Simulation summary

Calculations on Ga on Hf's site near the interface of amorphous HfO2 on amorphous InGaZn4O7 (1.2 Å into the amorphous HfO2 from interface 2, at a site bonded to 6 O) with hybrid DFT (HSE06) (remark: one site in one model; involves a charge at which the stack's own anions bond to each other; not converged with the cell's size; this method missed its lab check) yield a transition level above valence band of amorphous InGaZn4O7 (+1/-1) of 1.27 eV, a transition level below conduction band of amorphous InGaZn4O7 (+1/-1) of 1.20 eV, a transition level above valence band of amorphous HfO2 (+1/-1) of 1.26 eV and a transition level below conduction band of amorphous HfO2 (+1/-1) of 4.30 eV.

With hybrid DFT (HSE06), we obtain for N-on-O substitutional defect near the amorphous Al2O3/amorphous InGaZn4O7 heterointerface (z = 0.3 Å into a-Al2O3 (z = 0 at interface 1), bonding neighbors: 1 Al, 1 Ga, 2 Zn) (remark: one site in one model; a metastable level; the glass itself may hold the carrier; includes a wider rearrangement of the stack; not converged with the cell's size; this method missed its lab check) a transition level above valence band of amorphous InGaZn4O7 (+3/+2) of 0.67 eV, a transition level below conduction band of amorphous InGaZn4O7 (+3/+2) of 1.81 eV, a transition level above valence band of amorphous Al2O3 (+3/+2) of 0.54 eV and a transition level below conduction band of amorphous Al2O3 (+3/+2) of 4.90 eV.